Simulation summary

According to r²SCAN+rVV10 with HSE06 band edges, copper(111)/BaMg₂As₂(101̄1) (remark: this method failed a lab check: a barrier's change between two metals on one substrate) has an electron barrier height of 0.284 eV and a hole barrier height of 1.29 eV.
According to r²SCAN+rVV10 with HSE06 band edges, aluminum(100)/yttrium fluoride (010) (remark: this method failed a lab check: a barrier's change between two metals on one substrate) has an electron barrier height of 3.09 eV and a hole barrier height of 7.22 eV.
According to r²SCAN+rVV10 with HSE06 band edges, AuSn(101̄0)/gold(I) iodide (001) (remark: this method failed a lab check: a barrier's change between two metals on one substrate) has an electron barrier height of 1.17 eV and a hole barrier height of 0.928 eV.
At the r²SCAN+rVV10 with HSE06 band edges level, copper(110)/Cu₃AsS₄(010) (remark: this method failed a lab check: a barrier's change between two metals on one substrate) shows an electron barrier height of 0.482 eV and a hole barrier height of 0.488 eV.
According to r²SCAN+rVV10 with HSE06 band edges, Fm-3m Ni(110) on R-3m B(11-20), fit 3 (remark: this method failed a lab check: a barrier's change between two metals on one substrate) has an electron barrier height of 2.11 eV and a hole barrier height of -0.0568 eV.
At the r²SCAN+rVV10 with HSE06 band edges level, cubic tantalum nitride (100)/hexagonal boron nitride (0001) (remark: this method failed a lab check: a barrier's change between two metals on one substrate) shows an electron barrier height of 1.11 eV and a hole barrier height of 4.41 eV.
According to r²SCAN with hybrid band edges, amorphous Al0.9Pr0.1O1.5 on GaN (remark: a learned potential made the glass; this method failed a lab check: barrier for electrons; 4f levels left out) has an electron barrier from the semiconductor into the insulator of 2.64 eV.
At the r²SCAN+rVV10 with HSE06 band edges level, pentatungsten trisilicide (101)/magnesium silicon nitride (010) (remark: this method failed a lab check: a barrier's change between two metals on one substrate) shows an electron barrier height of 2.22 eV and a hole barrier height of 3.37 eV.
At the r²SCAN with HSE06 band edges level, the platinum silicide/zinc selenide (110) interface (remark: this method failed a lab check: a barrier's change between two contacts on one III–V crystal; this method failed a lab check: a barrier's change between two nitrides or other such compounds on Si or Ge) shows an electron barrier height of 1.18 eV and a hole barrier height of 1.11 eV.
According to r²SCAN+rVV10 with HSE06 band edges, niobium diselenide (0001)/magnesium phosphide (110) (remark: this method failed a lab check: a barrier's change between two metals on one substrate) has an electron barrier height of 1.17 eV and a hole barrier height of 1.06 eV.
At the r²SCAN+rVV10 with HSE06 band edges level, aluminum(100)/Sr₃Sn₂O₇(100) (remark: this method failed a lab check: a barrier's change between two metals on one substrate) shows an electron barrier height of -0.253 eV and a hole barrier height of 4.38 eV.
According to r²SCAN with hybrid band edges, the 4H-SiC/Si₀.₇Hf₀.₃O₁.₇₁N₀.₁₉ interface (remark: a learned potential made the glass; this method failed a lab check: barrier for electrons) has an electron barrier from the semiconductor into the insulator of 2.28 eV.
At the r²SCAN+rVV10 with HSE06 band edges level, indium(101) on a lanthanum scandate (100) substrate shows an electron barrier height of 2.12 eV.
According to r²SCAN+rVV10 with HSE06 band edges, tungsten disulfide monolayer/antimony(0001) (remark: this method failed a lab check: a barrier's change between two contacts, against spectra) has an electron barrier height of 0.371 eV and a hole barrier height of 1.70 eV.
At the r²SCAN+rVV10 with HSE06 band edges level, MgAu(110)/tungsten diselenide (0001) (remark: this method failed a lab check: a barrier's change between two metals on one substrate) shows an electron barrier height of 0.407 eV and a hole barrier height of 1.01 eV.
At the r²SCAN+rVV10 with HSE06 band edges level, molybdenum(110) on a magnesium oxide (110) substrate shows an electron barrier height of 2.60 eV.